DFT results

When Mg2AgAlSe4 [I-42m] (biaxially strained by +2.4% in the (001) plane, cell otherwise fixed) is calculated with DFT (LDA), the strain energy Es is 10.29 meV atom⁻¹ and the avg. in-plane stress (+ = tension) is 2.726 GPa.
We ran PET-MAD-S 1.6 (machine-learned potential) on famatinite-type Cu3AsSe4 (applied [110]–[001] shear of +4.5%) and found that its strain energy Es is 5.019 meV atom⁻¹ and its τ is 1.589 GPa.
We ran DFT-r2SCAN on Zn4SSe3 [I-42m] (uniaxial strain ε = +1% along [001]) and found that its strain energy Es is 0.368 meV atom⁻¹ and its longitudinal stress in uniaxial tension (+) or compression (−) is 0.544 GPa.
We ran BEEF-vdW on Sr2AlNbO6 [I4/m] (uniaxial strain ε = +1.2% along [110]) (remark: doubtful) and found that its strain energy Es is 1.045 meV atom⁻¹ and its longitudinal stress in uniaxial tension (+) or compression (−) is 2.428 GPa.
We ran DFT-PBEsol on BaBi2Al2O7 [R32] (-0.75% biaxial strain in the (0001) plane) and found that its strain energy Es is 0.832 meV atom⁻¹ and its avg. in-plane stress (+ = tension) is -1.017 GPa.
When In4AsPSb2 [Cm] (applied [010]–[100] shear of +3.6%) is calculated with r2SCAN0, the strain energy Es is 2.867 meV atom⁻¹ and the τ is 0.845 GPa.
When InGa5P5Sb [P3m1] (-1.2% biaxial strain in the (0001) plane) is calculated with GFN1-xTB (tight binding), the strain energy Es is 3.178 meV atom⁻¹ and the avg. in-plane stress (+ = tension) is -1.828 GPa.
We ran DFT-PBEsol on K2TeBr4I2 [I4/m] ((001) in-plane biaxial strain of -1.5%) and found that its strain energy Es is 0.757 meV atom⁻¹ and its avg. in-plane stress (+ = tension) is -0.241 GPa.
When ScAlN2 [C2/m] (uniaxial strain ∥ [100]: +2%, transverse dimensions constant) is calculated with TM, the strain energy Es is 5.560 meV atom⁻¹ and the longitudinal stress in uniaxial tension (+) or compression (−) is 9.459 GPa.
When SnSi5C6 [P3m1] (biaxially strained by -2.4% in the (0001) plane, cell otherwise fixed) is calculated with DFT-r2SCAN, the strain energy Es is 23.88 meV atom⁻¹ and the avg. in-plane stress (+ = tension) is -14.82 GPa.
We ran DFT (LDA) on zinc-blende ZnS [F-43m] (uniaxial strain ε = +1% along [110]) and found that its strain energy Es is 0.487 meV atom⁻¹ and its longitudinal stress in uniaxial tension (+) or compression (−) is 1.034 GPa.
When Mg2AgGaTe4 [I-42m] (uniaxial strain ε = +4.5% along [001]) is calculated with TM, the strain energy Es is 5.463 meV atom⁻¹ and the longitudinal stress in uniaxial tension (+) or compression (−) is 1.045 GPa.